Simulation summary

HSE06 run on WV₂O₆ (tungsten vanadium oxide) (P4₂/mnm), (001) face, slab thickness = 4.3 Å (remark: doubtful) finished: CBM depth below vacuum = 2.92 eV
HISS run on Sr₂SbSnP(010) (P2₁/m), slab thickness = 13.2 Å finished: CBM depth below vacuum = 3.36 eV
PBEsol run on BaIn2Te4 (I422), (100) surface, 8.5 Å film finished: CBM depth below vacuum = 4.02 eV
HSE06 run on Hg₂ZnO₃ (mercury zinc oxide) (Cmc2₁), (100) face, slab thickness = 10.5 Å finished: CBM depth below vacuum = 4.47 eV
rVV10 run on CoSeBr (C2/m), atomically thin sheet, 2 monolayers finished: CBM depth below vacuum = 4.90 eV
r²SCAN run on Mg₂Zn₃S₄Se(010) (Cm), slab thickness = 5.9 Å finished: CBM depth below vacuum = 3.06 eV
HISS+SOC run on Hg₂Zn₃S₅ (mercury zinc sulfide) (Imm2), (100) face, slab thickness = 5.9 Å finished: CBM depth below vacuum = 3.75 eV
HSE06 run on MgCdZnTe₃ (magnesium cadmium zinc telluride) (Cm), (010) face, slab thickness = 4.5 Å finished: CBM depth below vacuum = 2.90 eV